Si0.6875Ge0.3125/Si0.9375Sn0.0625 on Si0.6875Ge0.3125(110) was studied in HSE06 with spin–orbit coupling, where its conduction band offset of Si0.9375Sn0.0625 with respect to Si0.6875Ge0.3125 equals -0.131 eV, its valence band offset of Si0.6875Ge0.3125 with respect to Si0.9375Sn0.0625 equals 0.0736 eV, its calculated band gap of Si0.6875Ge0.3125 equals 1.02 eV and its calculated band gap of Si0.9375Sn0.0625 equals 0.964 eV.
R-3m NaInSe2(11-20) on I-42d CuInSe2(110), fit 2 was studied in r²SCAN+rVV10, where its work of separation per unit area equals 0.846 J m⁻², its shortest distance across the interface equals 2.48 Å and its interface dipole barrier equals -0.603 eV.
P2/c ScTaO4(110) on Ia-3 Lu2O3(110) was studied in r²SCAN+rVV10 with HSE06 band edges, where its valence band offset of ScTaO4 with respect to Lu2O3 equals -0.241 eV and its conduction band offset of ScTaO4 with respect to Lu2O3 equals -0.164 eV.
the Ba0.5Pb0.5Hf0.25Ti0.75O3–BiScxIn1−xO3 (x = 0.75) heterointerface, coherently strained to (001)-oriented BiSc0.75In0.25O3 was studied in a dielectric-dependent hybrid with spin–orbit coupling, where its valence band offset of Ba0.5Pb0.5Hf0.25Ti0.75O3 with respect to BiSc0.75In0.25O3 equals -0.329 eV, its calculated band gap of Ba0.5Pb0.5Hf0.25Ti0.75O3 equals 2.81 eV and its calculated band gap of BiSc0.75In0.25O3 equals 3.49 eV.